{"compound": "gaseous GeH(OMe)3", "system": "name: trimethoxygermane", "method": "G0W0@ωB97X-D3(BJ)//ωB97X-D3(BJ)", "binding energy of occupied level 1 (counted from the highest, with levels of like energy grouped) [eV]": 10.7, "binding energy of occupied level 2 (counted from the highest, with levels of like energy grouped) [eV]": 10.9, "binding energy of occupied level 3 (counted from the highest, with levels of like energy grouped) [eV]": 11.6, "binding energy of occupied level 4 (counted from the highest, with levels of like energy grouped) [eV]": 12.5, "binding energy of occupied level 5 (counted from the highest, with levels of like energy grouped) [eV]": 13.7, "binding energy of occupied level 6 (counted from the highest, with levels of like energy grouped) [eV]": 15.0}
{"compound": "gaseous CuCp(CO)", "system": "name: carbonyl(cyclopentadienyl)copper", "method": "G0W0@ωB97X-D3(BJ)//ωB97X-D3(BJ)", "remark": "not checked against measurements", "binding energy of occupied level 1 (counted from the highest, with levels of like energy grouped) [eV]": 8.0, "binding energy of occupied level 2 (counted from the highest, with levels of like energy grouped) [eV]": 10.1, "binding energy of occupied level 3 (counted from the highest, with levels of like energy grouped) [eV]": 10.6, "binding energy of occupied level 4 (counted from the highest, with levels of like energy grouped) [eV]": 11.0, "binding energy of occupied level 5 (counted from the highest, with levels of like energy grouped) [eV]": 12.9, "binding energy of occupied level 6 (counted from the highest, with levels of like energy grouped) [eV]": 13.1}